DFT results

1. Sm2AlGe6 [C2/m]: r²SCAN g(EF) 0.24 per eV per atom
2. La2AgAlS5 [Cmc21]: r²SCAN C11 147 GPa, C12 50.4 GPa, C13 49.7 GPa, C22 77.2 GPa, C23 48.8 GPa, C33 96.2 GPa
3. Sc2Pt6Al15 [Cmcm]: r²SCAN mean Bader atomic volume of scandium 12.2 Å3, mean Bader atomic volume of platinum 38.7 Å3, mean Bader atomic volume of aluminum 8.4 Å3
4. KCu2VCl8 [P-1]: r²SCAN+rVV10 chlorine 3p occupation number per atom 5.5, occupied Cl 3p band centre relative to the VBM -3.19 eV
5. AgCu2F4 [C2/c]: HSE computed bandgap energy 0.39 eV
6. Cs4ZnBi2 [C2221]: r²SCAN+rVV10 convex hull distance ΔE_hull 0.0 meV atom⁻¹, atomization energy per atom 1.94 eV per atom, mass per unit volume 4.93 g/cm³, heat of formation with spin-orbit effects included -0.518 eV per atom
7. NaMnHfS3 [P21/m]: HSE computed bandgap energy 0.00 eV
8. Li3CoMn2O6 [C2]: r²SCAN+U maximum spin moment within an atomic sphere 3.34 Bohr magnetons
9. Ta3MoSeS7 [R3m]: r²SCAN+rVV10 total spin magnetic moment with spin-orbit coupling 0.87 μB per formula unit
10. TlCaYCl6 [P-31c]: r²SCAN+rVV10 computed direct band gap with SOC 4.41 eV
11. YCuS2 [Pnma]: r²SCAN electric field gradient Vzz at Y -1.10 ×10²¹ V/m², yttrium electric field gradient (EFG) asymmetry parameter 0.41, electric field gradient Vzz at Cu -3.06 ×10²¹ V/m², copper electric field gradient (EFG) asymmetry parameter 0.09, magnitude of e²qQ/h at the Cu site 16.3 MHz, Cu NQR frequency ν_NQR (highest line) 8.15 MHz
12. YAu2Al5 [Immm]: r²SCAN electronic density of states N(EF) with SO coupling 0.26 per eV per atom
13. La3B4 [Immm]: r²SCAN mean atomic volume 19.7 A^3/atom
14. La6As3P2Se [C2/m]: r²SCAN+rVV10 C44 72.6 GPa, C55 38.5 GPa, C66 34.6 GPa, C15 17.8 GPa, C25 -9.4 GPa, C35 -7.5 GPa
15. NaInGeSe4 [I-4]: r²SCAN+rVV10 magnitude of e²qQ/h at the In site 228 MHz, In NQR frequency ν_NQR (highest line) 37.9 MHz, electric field gradient Vzz at Ge 1.18 ×10²¹ V/m², germanium electric field gradient (EFG) asymmetry parameter 0.00, magnitude of e²qQ/h at the Ge site 5.59 MHz, Ge NQR frequency ν_NQR (highest line) 0.931 MHz
16. TaSe2 [P-6m2]: HSE maximum absolute local magnetic moment on Ta (atomic-sphere integration) 0.45 Bohr magnetons
17. UFe4Al8 [I4/mmm]: r²SCAN G 86.1 GPa, elastic modulus 208 GPa, Poisson's ratio 0.21, mass per unit volume 5.88 g/cm³, bulk modulus B 117 GPa, universal anisotropy index A^U 0.36; vs experiment: density = 5.83 g/cm³ (ThMn12 type)
18. Ba2IrN2 [I4/mmm]: r²SCAN barium 5p occupation number per atom 6.0, occupied Ba 5p band centre relative to EF -13.58 eV, iridium 5d occupation number per atom 7.4, occupied Ir 5d band centre relative to EF -3.57 eV, nitrogen 2p occupation number per atom 4.3, occupied N 2p band centre relative to EF -3.67 eV
19. Rb3Tl3CoF8 [R-3m]: r²SCAN+U effective mass of holes in the a–b plane 23 m_e, c-axis hole effective mass 9.9 m_e
20. TaMnAl [Imma]: r²SCAN smallest manganese–manganese separation d_min 2.46 Å, shortest Mn–Al distance 2.52 Å, shortest Ta–Al distance 2.93 Å
21. Rb3Bi2USe6 [C2/m]: r²SCAN+rVV10 maximum spin moment within an atomic sphere 2.70 Bohr magnetons
22. BaPd2Sn5 [Immm]: r²SCAN magnitude of e²qQ/h at the Pd site 27.0 MHz, Pd NQR frequency ν_NQR (highest line) 8.10 MHz
23. Na2Ag2HfTe4 [C2/m]: r²SCAN+rVV10 imaginary part of the dielectric constant due to interband transitions at 3 eV 5.8, imaginary part of the dielectric constant due to interband transitions at 5 eV 9.9
24. K2CeYO4 [P2/m]: r²SCAN+U shifted to the HSE06 gap long-wavelength refractive index 1.82, electronic contribution to the dielectric constant 3.30, optical constant n at 589 nm 1.85, optical anisotropy Δn in the long-wavelength limit 0.078, birefringence Δn at 589 nm 0.082, E_onset (direct absorption, α = 1/μm) 2.85 eV
25. PdTeCl2 [P-1]: r²SCAN + SOC valence-band spin splitting 0.00 meV, valence-band spin-splitting coefficient α 0.00 eV Å, spin-orbit-induced spin splitting in the conduction band 0.00 meV, coefficient α of the linear-in-k spin splitting in the conduction band 0.00 eV Å
26. La3Pd4Si2 [C2/m]: r²SCAN mean atomic volume 22.0 A^3/atom
27. Na3As-type Li3P: r²SCAN + SOC band gap Eg including spin-orbit coupling (r2SCAN) 1.08 eV
28. Li6ZnO4 [P42/nmc]: r²SCAN mean Bader atomic volume of lithium 2.9 Å3, mean Bader atomic volume of zinc 11.4 Å3, mean Bader atomic volume of oxygen 17.1 Å3
29. LiNd6O4(BO3)3F2 [C2/c]: r²SCAN energy spacing of the two uppermost valence bands 0.00 eV
30. olshanskyite (Ca2[B3O3(OH)6](OH)·3H2O): r²SCAN average Ca Bader charge 1.66 e, average H Bader charge 0.62 e, average B Bader charge 2.43 e, average O Bader charge -1.44 e
31. PdRhF6 [R-3]: r²SCAN C11 82.0 GPa, C12 25.4 GPa, C13 47.1 GPa, C33 103 GPa, C44 36.9 GPa, C14 -15.6 GPa
32. Y3FeAl3Ge2 [P-62m]: r²SCAN yttrium 4d occupation number per atom 2.2, occupied Y 4d band centre relative to EF -2.42 eV, iron 3d occupation number per atom 6.9, occupied Fe 3d band centre relative to EF -1.94 eV, aluminum 3p occupation number per atom 2.2, occupied Al 3p band centre relative to EF -3.15 eV